First-principles data

At the r2SCAN level, ScMoC2 (space group R-3m) shows an interband imaginary permittivity ε″ at 0.5 eV of 13, an interband imaginary permittivity ε″ at 0.75 eV of 11, an interband imaginary permittivity ε″ at 1 eV of 16, an interband imaginary permittivity ε″ at 1.25 eV of 21, an interband imaginary permittivity ε″ at 1.5 eV of 16 and an interband imaginary permittivity ε″ at 2 eV of 19. At the r2SCAN level, NiCoZr6 (space group Amm2) shows an interband imaginary permittivity ε″ at 0.5 eV of 98, an interband imaginary permittivity ε″ at 0.75 eV of 65, an interband imaginary permittivity ε″ at 1 eV of 48, an interband imaginary permittivity ε″ at 1.25 eV of 41, an interband imaginary permittivity ε″ at 1.5 eV of 35 and an interband imaginary permittivity ε″ at 2 eV of 25. According to r2SCAN, Mg2Al3Sn (space group R-3m) has an interband imaginary permittivity ε″ at 0.5 eV of 97, an interband imaginary permittivity ε″ at 0.75 eV of 78, an interband imaginary permittivity ε″ at 1 eV of 75, an interband imaginary permittivity ε″ at 1.25 eV of 50, an interband imaginary permittivity ε″ at 1.5 eV of 41 and an interband imaginary permittivity ε″ at 2 eV of 30. According to r2SCAN, NbIr7 (space group Fm-3m) has an interband imaginary permittivity ε″ at 3 eV of 27 and an interband imaginary permittivity ε″ at 5 eV of 8.9. At the r2SCAN level, PrRu2Ge2 (space group I4/mmm) shows an interband imaginary permittivity ε″ at 0.5 eV of 30, an interband imaginary permittivity ε″ at 0.75 eV of 30, an interband imaginary permittivity ε″ at 1 eV of 16, an interband imaginary permittivity ε″ at 1.25 eV of 12, an interband imaginary permittivity ε″ at 1.5 eV of 11 and an interband imaginary permittivity ε″ at 2 eV of 16. According to r2SCAN, NiHfC (space group P-62m) has an interband imaginary permittivity ε″ at 0.5 eV of 53, an interband imaginary permittivity ε″ at 0.75 eV of 27, an interband imaginary permittivity ε″ at 1 eV of 22, an interband imaginary permittivity ε″ at 1.25 eV of 24, an interband imaginary permittivity ε″ at 1.5 eV of 23 and an interband imaginary permittivity ε″ at 2 eV of 13. According to r2SCAN, Hf7Co2Bi2 (space group Imm2) has an interband imaginary permittivity ε″ at 3 eV of 16 and an interband imaginary permittivity ε″ at 5 eV of 11. At the r2SCAN level, SnHfNi2 (space group P63/mmc) shows an interband imaginary permittivity ε″ at 0.5 eV of 13, an interband imaginary permittivity ε″ at 0.75 eV of 20, an interband imaginary permittivity ε″ at 1 eV of 40, an interband imaginary permittivity ε″ at 1.25 eV of 25, an interband imaginary permittivity ε″ at 1.5 eV of 16 and an interband imaginary permittivity ε″ at 2 eV of 15.